Computed values

| formula | case | functional | remark | result |
|---|---|---|---|---|
| Cu atom inserted into amorphous Ti42Si8N50 | relaxation started from the biggest holes in the network, averaged over sites | RPBE on r2SCAN geometries | the same calculation in r2SCAN missed its lab check; a learned potential made the glass; single hops understate the barrier to diffusion | barrier of the easiest single hop 1.00 eV; solution energy at the easiest hop's saddle (against bulk Cu) 1.82 eV |
| an extra Ge atom in amorphous TiN | relaxed from the largest voids, mean over sites | r²SCAN | this method missed its lab check; a learned potential made the glass; other atoms move most in some hops; the glass settled further at some sites; single hops understate the barrier to diffusion | barrier of the easiest single hop 1.12 eV; solution energy at the easiest hop's saddle (against bulk Ge) 2.32 eV |
| Ag atom inserted into amorphous TiSi | relaxation started from the biggest holes in the network, averaged over sites | RPBE on r2SCAN geometries | the same calculation in r2SCAN missed its lab check; a learned potential made the glass; other atoms move most in some hops; single hops understate the barrier to diffusion | barrier of the easiest single hop 0.90 eV; solution energy at the easiest hop's saddle (against bulk Ag) 2.09 eV |
| W atom inserted into amorphous Ni50Ta50 | relaxation started from the biggest holes in the network, averaged over sites | r²SCAN | this method missed its lab check; a learned potential made the glass; single hops understate the barrier to diffusion | barrier of the easiest single hop 1.48 eV |
| an extra W atom in amorphous W2C | relaxed from the largest voids, mean over sites | PBEsol on r2SCAN geometries | the same calculation in r2SCAN missed its lab check; a learned potential made the glass; the glass settled further at some sites; a lower path may be missing; some hops don't start from their lowest state; single hops understate the barrier to diffusion | barrier of the easiest single hop 1.97 eV; solution energy at the easiest hop's saddle (against bulk W) 2.91 eV |
| Mo atom inserted into amorphous Ni55W45 | relaxation started from the biggest holes in the network, averaged over sites | r²SCAN | this method missed its lab check; a learned potential made the glass; other atoms move most in some hops; single hops understate the barrier to diffusion | barrier of the easiest single hop 2.23 eV |
| Ag atom inserted into amorphous W2C | relaxation started from the biggest holes in the network, averaged over sites | RPBE on r2SCAN geometries | the same calculation in r2SCAN missed its lab check; a learned potential made the glass; the glass settled further at some sites; single hops understate the barrier to diffusion | barrier of the easiest single hop 2.39 eV; solution energy at the easiest hop's saddle (against bulk Ag) 4.95 eV |
| Ir atom inserted into amorphous W2N | relaxation started from the biggest holes in the network, averaged over sites | PBEsol on r2SCAN geometries | the same calculation in r2SCAN missed its lab check; a learned potential made the glass; the glass settled further at some sites; single hops understate the barrier to diffusion | barrier of the easiest single hop 1.65 eV; solution energy at the easiest hop's saddle (against bulk Ir) 1.71 eV |
| Au atom inserted into amorphous Ta50C25N25 | relaxation started from the biggest holes in the network, averaged over sites | PBEsol on r2SCAN geometries | the same calculation in r2SCAN missed its lab check; a learned potential made the glass; other atoms move most in some hops; single hops understate the barrier to diffusion | barrier of the easiest single hop 2.01 eV; solution energy at the easiest hop's saddle (against bulk Au) 3.15 eV |
| an extra Na atom in amorphous WN | relaxed from the largest voids, mean over sites | RPBE on r2SCAN geometries | the same calculation in r2SCAN missed its lab check; a learned potential made the glass; other atoms move most in some hops; single hops understate the barrier to diffusion | barrier of the easiest single hop 2.39 eV; solution energy at the easiest hop's saddle (against bulk Na) 2.47 eV |
| an extra Mo atom in amorphous Ni50Ta50 | relaxed from the largest voids, mean over sites | r²SCAN | this method missed its lab check; a learned potential made the glass; single hops understate the barrier to diffusion | barrier of the easiest single hop 1.49 eV |
| Ir atom inserted into amorphous Ta2N | relaxation started from the biggest holes in the network, averaged over sites | PBEsol on r2SCAN geometries | the same calculation in r2SCAN missed its lab check; a learned potential made the glass; other atoms move most in some hops; single hops understate the barrier to diffusion | barrier of the easiest single hop 1.52 eV; solution energy at the easiest hop's saddle (against bulk Ir) 0.80 eV |
| Au atom inserted into amorphous Ta50N32O18 | relaxation started from the biggest holes in the network, averaged over sites | PBEsol on r2SCAN geometries | the same calculation in r2SCAN missed its lab check; a learned potential made the glass; single hops understate the barrier to diffusion | barrier of the easiest single hop 2.47 eV; solution energy at the easiest hop's saddle (against bulk Au) 3.20 eV |
| an extra Li atom in amorphous Ta36Si14N50 | relaxed from the largest voids, mean over sites | PBEsol on r2SCAN geometries | the same calculation in r2SCAN missed its lab check; a learned potential made the glass; the glass settled further at some sites; other atoms move most in some hops; single hops understate the barrier to diffusion | barrier of the easiest single hop 1.49 eV; solution energy at the easiest hop's saddle (against bulk Li) 0.25 eV |
| Na atom inserted into amorphous Ru50Ta50 | relaxation started from the biggest holes in the network, averaged over sites | RPBE on r2SCAN geometries | the same calculation in r2SCAN missed its lab check; a learned potential made the glass; single hops understate the barrier to diffusion | barrier of the easiest single hop 1.55 eV |
| an extra In atom in amorphous Ru50Ta50 | relaxed from the largest voids, mean over sites | RPBE on r2SCAN geometries | the same calculation in r2SCAN missed its lab check; a learned potential made the glass; some hops don't start from their lowest state; single hops understate the barrier to diffusion | barrier of the easiest single hop 1.55 eV |